Simulation summary

| compound | symmetry | case | method | result |
|---|---|---|---|---|
| beta-Sn | - | uniaxial [001] strain of +1%, laterally clamped | LDA+SOC | average DOS within approximately ±0.2 eV of the Fermi level 0.464 states/eV per atom; Fermi-surface average of vF 12.50 10⁵ m/s; total energy per atom referenced to zero strain 0.720 meV per atom; tension-positive uniaxial stress 0.956 GPa |
| InGaB3N5 | Cm | - | LDA | computed electronic band gap 2.1 eV |